Calculated properties

Al-doped Σ5 (001) twist grain boundary in bcc Mo, A = 0.99 nm² per solute / PBEsol (remark: the same calculation in r2SCAN missed its lab check) / segregation energy from a substitutional site in bulk Mo (negative if bound) (most stable site): -0.21 eV